Calculated properties

* In3Te2 (11-20) surface (R-3m), 4.3 Å thick: HSE06 (remark: doubtful) calculated band gap 0.30 eV
* Cs4In2S5 (P-1), K substituting for Cs (4-fold site), 1 in 16: HSE06 calculated widest gap near the Fermi level 3.275 eV, calculated gap between filled and empty levels 3.275 eV
* Ru2PtAl3, (101) slab, parent-cubic {310} orientation, thickness of about 11 Å, with replacement of the outermost aluminum by copper: HSE06 work function 4.36 eV
* InAl2AsSb2 (P1), neutral oxygen in an interstitial position, 48-atom supercell: LDA calculated widest gap near the Fermi level 0.265 eV, calculated gap between filled and empty levels 0.000 eV
* Fe2RhPd9 (P4/mmm): r2SCAN lattice constant a 3.868 Å, lattice constant c 11.64 Å
* CrNi7 (P-6m2), Ag substituting for Ni (site 1 of 3), 1 in 21: r2SCAN density of states within about 0.4 eV of the Fermi level 1.267 states/eV per atom, spin polarisation near the Fermi level -28.94 %, largest spin moment on one atom 2.720 μB
* V3B2 (P4/mbm): r2SCAN formation energy -0.79 eV per atom; vs experiment: formation enthalpy = -303.76 kJ/mol (298 K)
* Pt3Ag2 (R-3m): PET-OMat-S (machine-learned potential) volume 16.2 Å³ per atom
* HfTaSi (P4/nmm): HSE06 (remark: doubtful: it includes the strain energy of another functional's geometry) formation energy -0.74 eV per atom
* Y3PdCu2 (110) surface (P4/mmm), 7.3 Å thick: mBEEF (remark: doubtful: it includes the strain energy of another functional's geometry) surface energy 1.09 J/m²
* Li2PdBr6 (P-31m), neutral lithium vacancy, 27 atoms per supercell, pure elements as reference: LDA (remark: doubtful: it includes the strain energy of another functional's geometry) formation energy 4.19 eV
* ordered In0.5Al0.5As0.25Sb0.75 (010) surface (P1), 11.0 Å thick: PBEsol surface energy 0.51 J/m²
* hexagonal K3Bi (P63/mmc), (0001) surface, 10.9 Å film: MS1 ionization energy 2.38 eV
* TaNbO5 (C2), substitutional hydrogen impurity at the oxygen site (site 1 of 6), 1 in every 20 substituted: r2SCAN lattice constant a 12.92 Å, lattice constant b 4.868 Å, lattice constant c 5.539 Å, mean distance from the doped site to its 3 nearest neighbours 2.157 Å, change in volume per atom 0.438 %
* FeNi2 (P-3m1): r2SCAN+rVV10 density of states within about 0.4 eV of the Fermi level 0.842 states/eV per atom, spin polarisation near the Fermi level -67.06 %, largest spin moment on one atom 2.915 μB
* Sr4IrO6 (R-3c), substitutional chlorine impurity at the oxygen site, 4.17% Cl substitution: HSE06 calculated widest gap near the Fermi level 1.918 eV, calculated gap between filled and empty levels 1.399 eV, net spin moment of the cell 3 μB, largest spin moment on one atom 0.581 μB
* RuIrO4 (I41md), neutral hydrogen in an interstitial position, 24-atom supercell: HSE06 density of states within about 0.4 eV of the Fermi level 0.299 states/eV per atom
* V3Mo (010) surface (Immm), 12.8 Å thick: HSE06 work function 4.88 eV
* ScSbO4 (001) surface (P21/c), 13.2 Å thick: SCAN+rVV10 ionization energy 7.14 eV
* ordered Mg0.5Zn0.5Sc (110) surface (P4mm), 6.6 Å thick: r2SCAN density of states within about 0.2 eV of the Fermi level 1.026 states/eV per atom
* ordered ZrS0.5SeTe0.5 (Cm), freestanding sheet, 1-layer: rev-vdW-DF2 (remark: doubtful: it includes the strain energy of another functional's geometry) formation energy -1.24 eV per atom
* orthorhombic ZnGeN2 (Pna21), Be substituting for Zn, 1 in 8: PBEsol substitution energy -1.30 eV
* SnGeSi4 (I-4m2), neutral germanium antisite on the silicon site (next to 2 Ge and 2 Si), 30-atom supercell: DD-r2SCANH calculated widest gap near the Fermi level 0.780 eV, calculated gap between filled and empty levels 0.780 eV
* RuNiCuAl2 (110) surface (I4mm), 8.4 Å thick: HSE06 calculated band gap 0.00 eV
* Ti3MoCu2 (110) surface (P4/mmm), 6.7 Å thick: PBEsol work function 4.43 eV
* Pb7STe6 (C2/m): LDA calculated widest gap near the Fermi level 0.577 eV, calculated gap between filled and empty levels 0.577 eV
* Zn3Cd3SeSTe4 (Cm): MACE-MPA-0 (machine-learned potential) elastic Debye temperature 185.6 K
* WB (C2/c), substitutional selenium impurity at the boron site, 1 in every 14 substituted: HSE06 substitution energy 6.38 eV
* HfTa2Rh3Zn6 (Cmm2): HSE12 volume 15.3 Å³ per atom
* V2Rh3 (010) surface (Immm), 7.1 Å thick: MACE-MPA-0 (machine-learned potential) surface energy 2.34 J/m²
* NbMoS2Se2 (P-6m2), neutral sulfur antisite on the molybdenum site, 24-atom supercell: r2SCAN+D3(BJ) mean outward shift of the defect site's first shell of neighbours 0.063 Å
* CdZnTe2 (Cm), Hg substituting for Cd (site 3 of 4), 12.5% Hg: HSE06 lattice constant a 16.70 Å, lattice constant b 4.472 Å, lattice constant c 15.54 Å, mean distance from the doped site to its 4 nearest neighbours 2.827 Å, change in volume per atom -0.013 %